DFT results

Formula; Space group; Case; Functional; Typical nearest-neighbor distance d(Mo–Mo) [Å]; Typical interatomic distance from molybdenum to the closest titanium atom [Å]; Typical interatomic distance from molybdenum to the closest silicon atom [Å]; Typical nearest-neighbor distance d(Ti–Ti) [Å]; Typical interatomic distance from titanium to the closest silicon atom [Å]; Typical nearest-neighbor distance d(Si–Si) [Å]
TiSi2; Fddd; randomly distributed substitutional Mo on Ti sites, 6.2 per 100 lattice sites, or 19% of the Ti sites; GGA-PBEsol; 4.16; 3.16; 2.54; 3.16; 2.53; 2.50